With TM, we obtain for a neutral Nb-site vacancy in LaGe$_2$NbO$_8$ in I$\bar{4}$ (60-atom cell) a total spin magnetic moment of the cell of 3 Bohr magnetons and a largest atomic spin magnetic moment of 0.421 Bohr magnetons. Calculations on BaSr$_2$Mg in C2/m with hybrid DFT (HSE06) yield a mean density of states in a window of roughly ±0.4 eV centred on E$_F$ of 0.966 states/eV per atom. Calculations on MgLaAgSi2 in I-4m2 with DFT (LDA) (remark: doubtful: it includes the strain energy of another functional's geometry) yield an E$_{form}$ of -0.5 eV per atom. Calculations on ZrCuGa in F-43m with DFT (LDA) yield a mean density of states in a window of roughly ±0.4 eV centred on E$_F$ of 0.203 states/eV per atom. With EAM (force field), we obtain for Ta$_2$Ti$_2$Cu$_3$ in P3m1 a volume of 15 Å3/atom. Calculations on SrZrPdTe$_3$ in P2$_1$/m with PET-OMAD-S+D3(BJ) (machine-learned potential) yield a lowest ω$_{opt}$(Γ) (< 0 if imaginary) of 46.59 cm⁻¹. With DFT (PBEsol), we obtain for the (110) surface of B2 uranium antimonide (10.4 Å film) a surface formation energy of 1.0 J/m². With hybrid DFT (HSE06), we obtain for the (11$\bar{2}$0) surface of ordered Hg$_{0.5}$Zn$_{0.5}$S in R3m (5.9 Å film) an E$_{vac}$ − E$_{CBM}$ of 3.9 eV. Calculations on the (100) surface of Y2Sc3GaN6 in C2/m (13.7 Å film) with vdW-DF2 yield a VBM depth below vacuum of 3.5 eV. With r²SCAN+SOC, we obtain for the (110) surface of LiMoOsAl in F$\bar{4}$3m (4.3 Å film) a work function of 3.8 eV. Calculations on La$_2$TiRh$_4$Si$_3$ in C222 with rev-vdW-DF2 yield a mean density of states in a window of roughly ±0.4 eV centred on E$_F$ of 0.678 states/eV per atom. With DFT (r2SCAN), we obtain for Mg$_3$AlSc$_2$Cd$_2$ in Immm an E$_{form}$ of -0.2 eV per atom.